When Pd₅Mg (space group #65) (biaxial ε∥ = +1.2%, (001) plane) is calculated with r2SCAN, the lowest zone-center optical phonon frequency (negative if imaginary) is 113.5 cm^-1.

We ran PBEsol on Zn₅MgS₄Se₂ (space group #156) (biaxial ε∥ = -2%, (0001) plane) and found that its lowest zone-center optical phonon frequency (negative if imaginary) is 32.62 cm^-1, its mean clamped-ion dielectric constant is 6.114, its direction-averaged n(0) is 2.473 and its optical birefringence (extraordinary minus ordinary) is 0.023.